Computed values

Formula	Case	Theory	Remark	Log10 of the rate of crossing the barrier in s⁻¹ (from the gas at 1 Torr, per free site, 400 °C)	Log10 of the rate of crossing the barrier in s⁻¹ (from the gas at 1 Torr, per free site, 600 °C)	Log10 of the rate of crossing the barrier in s⁻¹ (from the gas at 1 Torr, per free site, 800 °C)	Log10 of the rate of crossing the barrier in s⁻¹ (from the gas at 1 Torr, per free site, 1000 °C)
clean adatom-covered Si(111)-(2×2) surface	reaction SiH2Cl2(g) → SiH2Cl* + Cl* (dissociative adsorption; SiH2Cl goes to the Si rest atom and Cl to the Si adatom) at an adatom and the nearest rest atom (bare Si and bare Si), 1.54 nm² cell	transition-state theory on RPBE//r2SCAN+rVV10	r2SCAN+rVV10 missed its lab check on barriers	-4.0	-2.7	-1.8	-1.2